[r2SCAN+SOC] SnGe6Si (space group Cm): density of states within about 0.4 eV of the Fermi level = 0.033 states/eV per atom
[r2SCAN] HfIr4Al3 (space group P4/mmm), neutral Hf vacancy, 32-atom cell: density of states within about 0.4 eV of the Fermi level = 0.267 states/eV per atom
[r2SCAN+SOC] Sr8Sb5S (space group I-4), neutral Sr interstitial, 28-atom cell: density of states within about 0.4 eV of the Fermi level = 0.005 states/eV per atom
[N12] BaRhIrSn2 (space group I-4m2): density of states within about 0.4 eV of the Fermi level = 0.522 states/eV per atom
[SCAN] Cu3AsS4 (space group P-43m): density of states within about 0.4 eV of the Fermi level = 0.348 states/eV per atom
[r2SCAN+rVV10] Ta4CuGa (space group I422), Co substituting for Cu (Co(Cu)), substituted fraction x = 1/4: density of states within about 0.4 eV of the Fermi level = 0.700 states/eV per atom
[HSE06] Y8SbTe4Se3 (space group R-3m), neutral vacancy on the Y sublattice (V(Y)) (next to 3 Se and 3 Te), 32-atom supercell: density of states within about 0.4 eV of the Fermi level = 0.375 states/eV per atom
[PBEsol] Ti2Ru (space group Cmcm): density of states within about 0.4 eV of the Fermi level = 0.791 states/eV per atom
[GAM] Sn2Se3 (space group R-3m), neutral Sn vacancy, 35-atom cell: density of states within about 0.4 eV of the Fermi level = 0.329 states/eV per atom
[optB86b-vdW] TaMo2MnRu2 (space group I4/mmm): density of states within about 0.4 eV of the Fermi level = 1.091 states/eV per atom
[OFR2] CaMg6Y2 (space group P-31m), neutral Mg self-interstitial (Mg(i)), 54-atom supercell: density of states within about 0.4 eV of the Fermi level = 0.838 states/eV per atom
[HSE03] Pd3B (space group Pnma), Ag substituting for Pd (Ag(Pd)) (13-fold site), substituted fraction x = 1/24: density of states within about 0.4 eV of the Fermi level = 0.297 states/eV per atom
[PBEsol] gamma2-Mn5Al8 (space group R3m), Sb substituting for Al (Sb(Al)) (next to 7 Al and 5 Mn), substituted fraction x = 1/16: density of states within about 0.4 eV of the Fermi level = 0.635 states/eV per atom
[HSEsol] La3Rh7Au2 (space group C2/m), neutral vacancy on the Rh sublattice (V(Rh)) (6-fold site), 36-atom supercell: density of states within about 0.4 eV of the Fermi level = 0.510 states/eV per atom
[r2SCAN] NbMoCu2Al8 (space group P312), neutral Cu vacancy (next to 9 Al and 3 Mo), 36-atom cell: density of states within about 0.4 eV of the Fermi level = 0.526 states/eV per atom
[HSE06] NbAsSe5, 2D sheet: density of states within about 0.4 eV of the Fermi level = 0.289 states/eV per atom
[r2SCAN] δ′-dititanium nitride (space group I4_1/amd), Ta substituting for Ti (Ta(Ti)), substituted fraction x = 1/20: density of states within about 0.4 eV of the Fermi level = 0.465 states/eV per atom
[TM] FeCoAs4 (space group P2/m) (remark: doubtful: the average over energy may be far from the value at the Fermi level itself, and can even change the other way): density of states within about 0.4 eV of the Fermi level = 0.281 states/eV per atom
[SOGGA] C15 TiCo2 (space group Fd-3m): density of states within about 0.4 eV of the Fermi level = 1.382 states/eV per atom
[HSEsol] HfCo6Si6 (space group P6/mmm), Fe substituting for Co (Fe(Co)), x_Fe = 5.56% (remark: doubtful: the cells may differ in a second way, such as a distortion that only some of them made, so their differences needn't come from the stated change): density of states within about 0.4 eV of the Fermi level = 0.269 states/eV per atom
[r2SCAN-L] Y4N3 (space group Pm-3m): density of states within about 0.4 eV of the Fermi level = 0.362 states/eV per atom
[vdW-DF] Ni4CuIn (space group F-43m), Ag substituting for Ni (Ag(Ni)), substituted fraction x = 1/16 (remark: not the ground state; doubtful): density of states within about 0.4 eV of the Fermi level = 0.982 states/eV per atom
[rev-vdW-DF2] VMoS2TeSe (space group Pm): density of states within about 0.4 eV of the Fermi level = 0.359 states/eV per atom, spin polarisation near the Fermi level = -20.31 %, largest spin moment on one atom = 0.692 μB, energy of mixing from VMoS2Te2 and VMoS2Se2 in the R3m structure = -3.843 meV/atom
[BEEF-vdW] Ta10Ge5Si (space group I422), Ga substituting for Ge (Ga(Ge)) (9-fold site), x_Ga = 20%: density of states within about 0.4 eV of the Fermi level = 0.318 states/eV per atom
[HISS] Cu2Sb-type MnAlGe (space group P4/nmm), Pb substituting for Ge, 1 in 8: density of states within about 0.4 eV of the Fermi level = 0.291 states/eV per atom, spin polarisation near the Fermi level = -13.80 %, net spin moment of the cell = 31.48 μB, largest spin moment on one atom = 4.228 μB
[LDA] CaMg2Zn9 (space group C2/m): density of states within about 0.4 eV of the Fermi level = 0.277 states/eV per atom
[SCAN+rVV10] Hf6RuGa2 (space group P-62m): density of states within about 0.4 eV of the Fermi level = 0.931 states/eV per atom
[r2SCAN-L] SrCaZr2N4 (space group Imma): density of states within about 0.4 eV of the Fermi level = 0.170 states/eV per atom
[SCAN] BaPtAl6 (space group P4/mmm), neutral H interstitial (H(i)), 32-atom supercell: density of states within about 0.4 eV of the Fermi level = 0.284 states/eV per atom
[HSE06] Ti7CuAl6 (space group P2/m), neutral Al vacancy (site 3 of 3), 28-atom cell: density of states within about 0.4 eV of the Fermi level = 0.661 states/eV per atom
[PBEsol] MnFeCo3Ni2Pd (space group P-1): density of states within about 0.4 eV of the Fermi level = 1.171 states/eV per atom, spin polarisation near the Fermi level = -19.16 %, largest spin moment on one atom = 2.839 μB, energy of mixing from MnFeCo3Ni3 and MnFeCo3Pd3 in the C2/m structure = 26.54 meV/atom
[HISS] Ti2WPd3Ge3 (space group Amm2): density of states within about 0.4 eV of the Fermi level = 0.485 states/eV per atom